When Sc2ZrGaC (space group P4/mmm) is calculated with MACE-MPA-0 (machine-learned potential), the modulus of rigidity (Hill average) is 85.42 GPa, the polycrystalline Young's modulus (Hill) is 203.3 GPa, the C11 is 215.4 GPa, the C12 is 54.69 GPa, the C13 is 50.67 GPa and the C33 is 243.0 GPa. When zinc metatitanate (space group Cmc2_1, orthorhombic) is calculated with HSE06 (remark: doubtful: it includes the strain energy of another functional's geometry), the relative energy vs. the R-3 polymorph is 62.10 meV atom⁻¹.